Crystal  Space group  Case  Theory  Remark  Result
rock-salt cadmium telluride  -  -  DFT-LDA  doubtful  average DOS within approximately ±0.4 eV of the Fermi level 0.390 states/eV per atom
tetragonal Li$_{2}$Fe$_{2}$CS  P4mm  O$_{\mathrm{i}}^{0}$ defect, cell size N$_{atoms}$ = 24  r²SCAN+rVV10  -  average DOS within approximately ±0.4 eV of the Fermi level 0.409 states/eV per atom
trigonal HfSTe  P3m1  S$_{\mathrm{Te}}^{0}$ defect, cell size N$_{atoms}$ = 27  DFT (PBEsol)  -  average DOS within approximately ±0.4 eV of the Fermi level 0.193 states/eV per atom
trigonal Ga$_{2}$AlPSb$_{2}$  P3m1  As$_{\mathrm{Sb}}$ defect (next to 1 Al and 3 Ga), substituted fraction x = 1/8  DFT (PBEsol)  -  average DOS within approximately ±0.4 eV of the Fermi level 0.058 states/eV per atom
hexagonal Ti$_{4}$CdAlC$_{2}$  P$\bar{6}$m2  v$_{\mathrm{Cd}}^{0}$ defect, cell size N$_{atoms}$ = 32  DFT (PBEsol)  -  average DOS within approximately ±0.4 eV of the Fermi level 0.560 states/eV per atom
orthorhombic TaW$_{2}$ZrSe$_{8}$  Pmm2  -  GFN1-xTB (tight binding)  -  average DOS within approximately ±0.4 eV of the Fermi level 0.517 states/eV per atom
trigonal NbWMo$_{2}$S$_{8}$  P3m1  Sc$_{\mathrm{Mo}}$ defect (site 2 of 2), substituted fraction x = 1/6  PBE+D3(BJ)  -  average DOS within approximately ±0.4 eV of the Fermi level 0.320 states/eV per atom
BaAl2P2  P63/mmc  Ge substituting for P, 25% Ge  DFT (r2SCAN)  -  average DOS within approximately ±0.4 eV of the Fermi level 0.254 states/eV per atom
tetragonal chromium nitride  I4/mmm  -  AM05  doubtful  average DOS within approximately ±0.4 eV of the Fermi level 0.708 states/eV per atom
hexagonal ThIrCd  P$\bar{6}$2m  -  TPSS  -  average DOS within approximately ±0.4 eV of the Fermi level 0.715 states/eV per atom
WZrSeTe3  P3m1  Nb substituting for Zr, 1 in 4  rev-vdW-DF2  -  average DOS within approximately ±0.4 eV of the Fermi level 0.499 states/eV per atom
monoclinic Re$_{4}$S$_{3}$Se$_{2}$Te$_{3}$  Cm  -  DFT (PBE)  -  average DOS within approximately ±0.4 eV of the Fermi level 0.310 states/eV per atom
B2 SrCd  -  Zr$_{\mathrm{Sr}}$ defect, 6.25% Zr doping  DFT (r2SCAN)  -  average DOS within approximately ±0.4 eV of the Fermi level 0.697 states/eV per atom
hexagonal Mo$_{3}$SnS$_{8}$  P$\bar{6}$m2  Re$_{\mathrm{Mo}}$ defect (site 2 of 2), 16.7% Re doping  rev-vdW-DF2  -  average DOS within approximately ±0.4 eV of the Fermi level 0.198 states/eV per atom; degree of spin polarisation around E$_{F}$ 5.31 %
monoclinic zirconium trialuminide  C2/m  -  DFT-LDA  -  average DOS within approximately ±0.4 eV of the Fermi level 0.263 states/eV per atom
trigonal Ru$_{4}$Ir  P$\bar{3}$m1  -  DFT (PBE)  -  average DOS within approximately ±0.4 eV of the Fermi level 0.878 states/eV per atom
siderite (iron carbonate)  R$\bar{3}$c  B$_{\mathrm{C}}$ defect, 12.5% B doping  DFT (PBEsol)  -  average DOS within approximately ±0.4 eV of the Fermi level 0.626 states/eV per atom; degree of spin polarisation around E$_{F}$ -99.90 %; M$_{tot}$ per cell 33 μB; maximum local spin moment 3.673 μB
rhombohedral Si$_{2}$CGe  R3m  -  GFN1-xTB (tight binding)  doubtful: it relaxed to a cell whose proportions differ from the given one's by over 8%  average DOS within approximately ±0.4 eV of the Fermi level 0.126 states/eV per atom
Hf2ZrNbO8  Amm2  neutral O vacancy (site 4 of 6), 24-atom cell  PW91  doubtful  average DOS within approximately ±0.4 eV of the Fermi level 0.230 states/eV per atom
rhombohedral B$_{2}$NAs  R3m  -  DFT (PBEsol)  -  average DOS within approximately ±0.4 eV of the Fermi level 0.062 states/eV per atom
rock-salt zirconium nitride  -  v$_{\mathrm{N}}^{0}$ defect, cell size N$_{atoms}$ = 32  DFT (PBE)  -  average DOS within approximately ±0.4 eV of the Fermi level 0.363 states/eV per atom
Mg2Pb  P-3m1  neutral Mg-on-Pb antisite, 27-atom cell  DFT (r2SCAN)  -  average DOS within approximately ±0.4 eV of the Fermi level 0.390 states/eV per atom
rhombohedral PtTe  R$\bar{3}$m  -  rev-vdW-DF2  -  average DOS within approximately ±0.4 eV of the Fermi level 0.469 states/eV per atom
hexagonal SrMg$_{4}$Ti  P$\bar{6}$m2  v$_{\mathrm{Sr}}^{0}$ defect, cell size N$_{atoms}$ = 36  DFT (PBEsol)  -  average DOS within approximately ±0.4 eV of the Fermi level 0.869 states/eV per atom; degree of spin polarisation around E$_{F}$ -5.80 %; M$_{tot}$ per cell 6.371 μB; maximum local spin moment 0.953 μB